DFT results

CaRu2P2 (I4/mmm)
functional: PET-OMat-S (machine-learned potential)
atomic volume: 16.3 Å^3/atom

tetragonal CuBa2O2F2 (I4/mmm, No. 139), +5.4% [110]/[001] shear strain
functional: r2SCAN+D3(BJ)
density of states within about 0.2 eV of the Fermi energy: 0.105 states/eV per atom
strain-induced change in total energy: 3.743 meV atom⁻¹
shearing stress: 1.409 GPa